{"compound": "W3MoSe4S4", "space_group": "P-6m2, #187", "method": "r2SCAN shifted to the HSE06 gap with spin–orbit coupling", "RI at 589 nm (polarization ⊥ c)": 4.63, "c-axis refractive index at 589 nm": 3.28}
{"compound": "Cs2FeSe2", "space_group": "Ibam, #72", "method": "r2SCAN+rVV10 shifted to the HSE06 gap", "index of refraction along a at a wavelength of 589 nm": 2.06, "index of refraction for b-polarized light (589 nm)": 2.05, "c-axis refractive index at 589 nm": 2.71}